r²SCAN+rVV10 predicts that tetrakis(ethylmethylamido)hafnium adsorbed on alpha-cristobalite SiO₂(101) with 4.9 surface NH₂ sites/nm² (A = 1.63 nm² per cell) (remark: not checked against measurements; the slab has a lower form; the surface is metastable, as it has a lower form) has a ΔE_ads for the molecularly adsorbed state (negative = stable) of -0.93 eV.

rev-vdW-DF2//r²SCAN+rVV10 predicts that the reaction O-H* + Hf(NO3)4 → O-Hf(NO3)3* + HNO3 at a full inhibitor layer of bis(dimethylamino)dimethylsilane (bound by SiMe2(NMe2)2 + H* → SiC4H12N* + C2H7N; 1.7 per nm²) on amorphous HfO₂ surface bearing 6.7 OH groups per nm² (A = 1.19 nm² per cell) (remark: not checked against measurements; one patch of a glass that a learned potential made) has an E(adsorbed products) − E(separated reactants) of -0.73 eV and a net reaction energy with reactants and products at infinite separation of -1.11 eV.

rev-vdW-DF2//r²SCAN+rVV10 predicts that the reaction MoH(C5H5)2* + H2 → MoH2(C5H5)* + CpH on TiN(111), with a full layer of O in the places of the next N, and H on one O in three, carrying the product of O-H* + MoCp2H2 → O-MoH(C5H5)2* + H2 (A = 0.93 nm² per cell) (remark: not checked against measurements; from a constrained structure, not a true saddle; the precursor's own reaction is doubtful; the reference surface relaxed to a lower form) has an Ea from the adsorbed state of 1.29 eV and an ETS − E(separated reactants) of 1.19 eV.

transition-state theory on r²SCAN+rVV10 predicts that the reaction O-H* + MoO2Cl2 → O-MoO2Cl* + HCl at a full inhibitor layer of trimethoxy(phenyl)silane (bound by SiPh(OMe)3 + H* → SiC8H11O2* + CH4O; 1.8 per nm²) on amorphous Al₂O₃ surface bearing 7.2 OH groups per nm² (1.11 nm² slab cell, gas phase at 10 Pa) (remark: not checked against measurements; one patch of a glass that a learned potential made; the slab has a lower form; with estimated vibrations) has an Arrhenius activation energy Ea with the adsorbed state as initial state, T = 400 °C of 0.90 eV, a log₁₀ of the Arrhenius prefactor for the surface reaction starting from the adsorbed state, in s⁻¹, at 400 °C of 13.2, a log10(k/s⁻¹) from the adsorbed state at 400 °C of 6.5, a decadic logarithm of the reverse reaction rate constant, k in s⁻¹, at 400 °C of 12.5 and a log10 of the reaction probability per impingement at T = 400 °C of -5.9.

transition-state theory on HSE06-D3(BJ)//r²SCAN+rVV10 gives the reaction Si-H* + Hf(OiPr)4 → Si-OiPr* + HfH(OiPr)3 (Hf(OiPr)4 = tetraisopropoxohafnium) on Si(100)-(2×1) with two H per dimer, one on each dimer atom (2.36 nm² slab cell, gas phase at 10 Pa) (remark: r2SCAN+rVV10 missed its lab check on sticking probabilities) an Arrhenius activation energy Ea with the adsorbed state as initial state, T = 250 °C of 1.00 eV, a log10(k/s⁻¹) from the adsorbed state at 250 °C of 2.2, a decadic logarithm of the reverse reaction rate constant, k in s⁻¹, at 250 °C of 6.0 and a log10 of the reaction probability per impingement at T = 250 °C of -9.1.

optB88-vdW//r²SCAN+rVV10 gives the reaction Ru(dmbd)(CO)3 → Ru(dmbd)(CO)2* + CO* (Ru(dmbd)(CO)3 = tricarbonyl(2,3-dimethylbutadiene)ruthenium) on H-terminated Ru(0001) with one H atom in every fcc hollow (A = 1.01 nm² per cell) (remark: r2SCAN+rVV10 missed its lab check on barriers; the saddle may be that of another motion) an Ea from the adsorbed state of 0.96 eV and an ETS − E(separated reactants) of 0.23 eV.

transition-state theory on rev-vdW-DF2//r²SCAN+rVV10 predicts that the reaction O-[C6H11]* + MoCl5 → O-MoCl4* + [C6H11]Cl* at a full inhibitor layer of 3-hexyne (bound by hexyne + H* → C6H11*; 2.8 per nm²), less one molecule per cell, on model of the native oxide film on cobalt, wurtzite CoO(0001) with bridging OH at a surface density of 5.7 nm⁻² (1.40 nm² slab cell, gas phase at 10 Pa) (remark: not checked against measurements; an unconfirmed saddle; its electronic state is in doubt; this method nearly closes the oxide's gap; with estimated vibrations) has a log10(k/s⁻¹) from the adsorbed state at 400 °C of -3.9.

optB88-vdW//r²SCAN+rVV10 predicts that the reaction MoF6 → MoF5* + F* (opening one of the surface's Si-N bonds) on (0001) face of beta-Si₃N₄ carrying 6.0 silicon-hydrogen bonds and 6.0 NH groups per square nanometre (A = 1.50 nm² per cell) (remark: not checked against measurements) has an E(adsorbed products) − E(separated reactants) of 0.12 eV.